{"formula": "InAl4P4As", "sg": "I-4", "xc": "PET-OMAD-S+D3(BJ) (machine-learned potential)", "C44 [GPa]": 50.78, "Poisson's ratio νH in the Hill approximation": 0.298, "Vickers hardness HV from an empirical formula [GPa]": 5.686, "isotropic aggregate VP [km/s]": 6.304, "polycrystalline transverse sound velocity [km/s]": 3.379, "Debye temperature ΘD from the average sound velocity [K]": 405.8}
{"formula": "Ca3Fe2O5Br2", "sg": "I4/mmm", "xc": "MACE-MPA-0 (machine-learned potential)", "C44 [GPa]": 20.14, "Poisson's ratio νH in the Hill approximation": 0.224, "isotropic aggregate VP [km/s]": 4.695, "polycrystalline transverse sound velocity [km/s]": 2.800, "Debye temperature ΘD from the average sound velocity [K]": 362.5}
{"formula": "TiGeSe", "sg": "P4/nmm", "xc": "DFT (PBEsol)", "C44 [GPa]": 80.16, "Poisson's ratio νH in the Hill approximation": 0.217, "isotropic aggregate VP [km/s]": 5.858, "polycrystalline transverse sound velocity [km/s]": 3.522, "Debye temperature ΘD from the average sound velocity [K]": 454.9}
{"formula": "CoRuNi2Cu8", "sg": "I4/mmm", "xc": "MACE-MPA-0 (machine-learned potential)", "C44 [GPa]": 95.21, "Poisson's ratio νH in the Hill approximation": 0.332}
{"formula": "NiMgAs", "sg": "F-43m", "case": "with the lattice vectors of NiZnAs", "xc": "DFT (PBEsol)", "C44 [GPa]": 50.96, "largest atomic spin magnetic moment [Bohr magnetons]": 0.000, "Poisson's ratio νH in the Hill approximation": 0.335, "isotropic aggregate VP [km/s]": 5.838, "polycrystalline transverse sound velocity [km/s]": 2.910, "Debye temperature ΘD from the average sound velocity [K]": 397.2}
{"formula": "CdInAsS", "sg": "R3m", "xc": "DFT (PBEsol)", "C44 [GPa]": 18.97, "Poisson's ratio νH in the Hill approximation": 0.329, "isotropic aggregate VP [km/s]": 4.088, "polycrystalline transverse sound velocity [km/s]": 2.065, "Debye temperature ΘD from the average sound velocity [K]": 230.9}
{"formula": "TaCo5Al4", "sg": "P4/mmm", "xc": "PET-OMat-S (machine-learned potential)", "C44 [GPa]": 120.7, "Poisson's ratio νH in the Hill approximation": 0.273, "isotropic aggregate VP [km/s]": 6.259, "polycrystalline transverse sound velocity [km/s]": 3.498, "Debye temperature ΘD from the average sound velocity [K]": 505.0}
{"formula": "CaCrIrGe2", "sg": "I-4m2", "xc": "SevenNet-l3i5 (machine-learned potential)", "C44 [GPa]": 36.58, "Poisson's ratio νH in the Hill approximation": 0.322, "isotropic aggregate VP [km/s]": 4.200, "polycrystalline transverse sound velocity [km/s]": 2.152, "Debye temperature ΘD from the average sound velocity [K]": 271.7}
{"formula": "Ru4ZnGa5", "sg": "P4/mmm", "xc": "PET-MAD-S 1.6 (machine-learned potential)", "C44 [GPa]": 68.00, "Poisson's ratio νH in the Hill approximation": 0.300, "isotropic aggregate VP [km/s]": 5.143, "polycrystalline transverse sound velocity [km/s]": 2.747, "Debye temperature ΘD from the average sound velocity [K]": 381.4}
{"formula": "Ti3Te2Se", "sg": "R32", "case": "with the lattice vectors of Zr3Te2Se", "xc": "DFT (PBEsol)", "C44 [GPa]": 57.33, "Poisson's ratio νH in the Hill approximation": 0.155, "isotropic aggregate VP [km/s]": 4.373, "polycrystalline transverse sound velocity [km/s]": 2.795, "Debye temperature ΘD from the average sound velocity [K]": 325.8}
{"formula": "CsPuCO5", "sg": "P6_3/mmc", "xc": "MACE-MPA-0 (machine-learned potential)", "C44 [GPa]": 14.69, "Poisson's ratio νH in the Hill approximation": 0.270, "isotropic aggregate VP [km/s]": 3.272, "polycrystalline transverse sound velocity [km/s]": 1.837, "Debye temperature ΘD from the average sound velocity [K]": 231.2}
{"formula": "Ta2V2C3", "sg": "R3m", "xc": "PET-OMAD-S (machine-learned potential)", "C44 [GPa]": 19.11, "Poisson's ratio νH in the Hill approximation": 0.394}
{"formula": "TaWMo2C4", "sg": "P3m1", "xc": "MACE-MPA-0 (machine-learned potential)", "C44 [GPa]": 111.0, "Poisson's ratio νH in the Hill approximation": 0.328, "isotropic aggregate VP [km/s]": 7.070, "polycrystalline transverse sound velocity [km/s]": 3.575, "Debye temperature ΘD from the average sound velocity [K]": 543.2}
{"formula": "CdInSbTe", "sg": "R3m", "xc": "DFT-LDA", "C44 [GPa]": 16.58, "Poisson's ratio νH in the Hill approximation": 0.331, "isotropic aggregate VP [km/s]": 3.535, "polycrystalline transverse sound velocity [km/s]": 1.778, "Debye temperature ΘD from the average sound velocity [K]": 184.6}
{"formula": "LuNdO2", "sg": "R-3m", "xc": "SevenNet-0 (machine-learned potential)", "C44 [GPa]": 57.20, "Poisson's ratio νH in the Hill approximation": 0.296, "isotropic aggregate VP [km/s]": 4.278, "polycrystalline transverse sound velocity [km/s]": 2.301, "Debye temperature ΘD from the average sound velocity [K]": 313.7}
{"formula": "MgTa3Fe8", "sg": "R3m", "xc": "EAM (force field)", "C44 [GPa]": 85.47, "Poisson's ratio νH in the Hill approximation": 0.305, "isotropic aggregate VP [km/s]": 5.539, "polycrystalline transverse sound velocity [km/s]": 2.932, "Debye temperature ΘD from the average sound velocity [K]": 410.3}
{"formula": "Ti2MnIr2PdSn2", "sg": "P-4m2", "xc": "PET-OMat-S (machine-learned potential)", "C44 [GPa]": 77.55, "Poisson's ratio νH in the Hill approximation": 0.339, "isotropic aggregate VP [km/s]": 4.664, "polycrystalline transverse sound velocity [km/s]": 2.303, "Debye temperature ΘD from the average sound velocity [K]": 306.5}
{"formula": "Cs2RbRuF6", "sg": "I4/m", "xc": "PET-OMat-S (machine-learned potential)", "C44 [GPa]": 0.54, "Poisson's ratio νH in the Hill approximation": 0.420}
{"formula": "Cu3AgSn5", "sg": "I-4m2", "xc": "PET-OMAD-S (machine-learned potential)", "C44 [GPa]": 16.56, "Poisson's ratio νH in the Hill approximation": 0.370, "isotropic aggregate VP [km/s]": 3.545, "polycrystalline transverse sound velocity [km/s]": 1.612, "Debye temperature ΘD from the average sound velocity [K]": 197.6}
{"formula": "MnCN2", "sg": "P63/mmc", "xc": "SevenNet-l3i5 (machine-learned potential)", "remark": "not the ground state", "C44 [GPa]": 2.87, "Poisson's ratio νH in the Hill approximation": 0.387}
{"formula": "Co3Zn2Ge", "sg": "P-3m1", "xc": "PET-OMat-S (machine-learned potential)", "C44 [GPa]": 67.49, "Poisson's ratio νH in the Hill approximation": 0.305, "isotropic aggregate VP [km/s]": 5.535, "polycrystalline transverse sound velocity [km/s]": 2.932, "Debye temperature ΘD from the average sound velocity [K]": 428.1}
{"formula": "LiAlSe2", "sg": "I-42d", "xc": "MACE-MPA-0 (machine-learned potential)", "C44 [GPa]": 30.20, "Poisson's ratio νH in the Hill approximation": 0.276, "isotropic aggregate VP [km/s]": 4.192, "polycrystalline transverse sound velocity [km/s]": 2.333, "Debye temperature ΘD from the average sound velocity [K]": 269.2}
{"formula": "L12 ZrPt3", "sg": "Pm-3m", "xc": "r2SCAN meta-GGA", "C44 [GPa]": 128.7, "Poisson's ratio νH in the Hill approximation": 0.299, "isotropic aggregate VP [km/s]": 4.779, "polycrystalline transverse sound velocity [km/s]": 2.561, "Debye temperature ΘD from the average sound velocity [K]": 335.8}
{"formula": "Sc4AsTe2Se", "sg": "I4/mmm", "xc": "MACE-MPA-0 (machine-learned potential)", "C44 [GPa]": 21.84, "Poisson's ratio νH in the Hill approximation": 0.276, "isotropic aggregate VP [km/s]": 4.611, "polycrystalline transverse sound velocity [km/s]": 2.565, "Debye temperature ΘD from the average sound velocity [K]": 297.6}
{"formula": "Li3LaAg4", "sg": "R-3m", "xc": "PET-OMAD-S (machine-learned potential)", "C44 [GPa]": 11.86, "Poisson's ratio νH in the Hill approximation": 0.373, "isotropic aggregate VP [km/s]": 3.011, "polycrystalline transverse sound velocity [km/s]": 1.355, "Debye temperature ΘD from the average sound velocity [K]": 170.1}
{"formula": "YScTe", "sg": "P4/nmm", "xc": "PET-MAD-S 1.6 (machine-learned potential)", "C44 [GPa]": 33.32, "Poisson's ratio νH in the Hill approximation": 0.344, "isotropic aggregate VP [km/s]": 4.154, "polycrystalline transverse sound velocity [km/s]": 2.027, "Debye temperature ΘD from the average sound velocity [K]": 231.3}
{"formula": "CoAu5Ga2Bi2", "sg": "P3m1", "xc": "MACE-MPA-0 (machine-learned potential)", "C44 [GPa]": 6.33, "Poisson's ratio νH in the Hill approximation": 0.458, "isotropic aggregate VP [km/s]": 2.415, "polycrystalline transverse sound velocity [km/s]": 0.671, "Debye temperature ΘD from the average sound velocity [K]": 81.87}
{"formula": "GaAlAsSb", "sg": "P3m1", "xc": "r2SCAN meta-GGA", "C44 [GPa]": 29.83, "Poisson's ratio νH in the Hill approximation": 0.254, "Vickers hardness HV from an empirical formula [GPa]": 5.391, "isotropic aggregate VP [km/s]": 4.819, "polycrystalline transverse sound velocity [km/s]": 2.768, "Debye temperature ΘD from the average sound velocity [K]": 308.4}
{"formula": "Hf2FeN", "sg": "P6_3/mmc", "xc": "PET-OMat-S (machine-learned potential)", "C44 [GPa]": 69.19, "Poisson's ratio νH in the Hill approximation": 0.276, "isotropic aggregate VP [km/s]": 4.577, "polycrystalline transverse sound velocity [km/s]": 2.547, "Debye temperature ΘD from the average sound velocity [K]": 346.9}
{"formula": "Y3P2", "sg": "R-3m", "xc": "MACE-MPA-0 (machine-learned potential)", "C44 [GPa]": 21.34, "Poisson's ratio νH in the Hill approximation": 0.308, "isotropic aggregate VP [km/s]": 5.084, "polycrystalline transverse sound velocity [km/s]": 2.678, "Debye temperature ΘD from the average sound velocity [K]": 300.5}
{"formula": "TiFeGa", "sg": "I4mm", "case": "with the lattice vectors of VFeGa", "xc": "PET-OMat-S (machine-learned potential)", "C44 [GPa]": 95.38, "Poisson's ratio νH in the Hill approximation": 0.390, "isotropic aggregate VP [km/s]": 5.655, "polycrystalline transverse sound velocity [km/s]": 2.401, "Debye temperature ΘD from the average sound velocity [K]": 345.6}
{"formula": "La2PbHfO6", "sg": "R3", "xc": "SevenNet-0 (machine-learned potential)", "C44 [GPa]": 34.06, "Poisson's ratio νH in the Hill approximation": 0.339, "isotropic aggregate VP [km/s]": 4.200, "polycrystalline transverse sound velocity [km/s]": 2.072, "Debye temperature ΘD from the average sound velocity [K]": 270.6}